| compound | symmetry | theory | remark | mixing energy relative to SrTiO3 and SrHfO3 in the I4/mcm structure [meV/atom] |
|---|---|---|---|---|
| TiHfSr2O6 | No. 87 | WC | doubtful: it includes the strain energy of another functional's geometry | 9.068 |